Computed values

Calculations on AlSiTe in R-3m, rhombohedral with r2SCAN+rVV10 yield an atomic volume of 27 Å^3/atom. With DFT (PBEsol), we obtain for the palladium indium fluoride PdIn2F6 in Fm-3m, cubic an atomic volume of 17 Å^3/atom.